Calculated properties

PBE0-D3(BJ)//ωB97X-D3(BJ) run on the reactant complex of the gas-phase ligand exchange ZrCl4 + Ga(CH3)3 → Zr(CH3)Cl3 + Ga(CH3)2Cl, singlet (remark: not checked against measurements) finished: H_rel (298 K, separated reactants as zero) = -39.1 kJ mol⁻¹
r2SCAN run on amorphous In-Ga oxide (In:Ga = 1:2), O atom (bonded to 1 In and 2 Ga; 3.52 Å from the defect) at an O vacancy with one H 2.3 Å away (charge -1; as H on metal; the missing O was bonded to 1 In and 3 Ga; the metals nearest to the vacant site are Ga at 1.6 Å, Ga at 1.7 Å, Ga at 2.3 Å, In at 2.7 Å and Ga at 3.3 Å) (remark: such values missed their lab check; a learned potential made the glass; metals trap two of the electrons, and in HSE06 such forms are almost never as stable as charge +1) finished: electric quadrupole coupling constant C_Q of the O-17 nucleus = -4.52 MHz, quadrupole asymmetry parameter η = 0.71
RPBE on r²SCAN geometries run on titanium silicide (Ti5Si3) [P63/mcm, hexagonal], Ca incorporated on the Ti sublattice (Ca_Ti), lowest-energy inequivalent site (remark: not checked against measurements) finished: defect formation energy of dissolved Ca, chemical potentials fixed by bulk Ca and bulk Ti = 1.98 eV
LAK on r²SCAN geometries run on a-InZnO (In:Zn = 1:1), O atom (bonded to 1 In and 2 Zn; 3.45 Å from the defect) at interstitial H (charge +1; as a hydroxyl; nearest metals In at 2.4 Å, Zn at 2.4 Å, In at 2.7 Å, Zn at 2.7 Å and In at 2.7 Å) (remark: such values missed their lab check; a learned potential made the glass) finished: electric quadrupole coupling constant C_Q of the O-17 nucleus = -3.97 MHz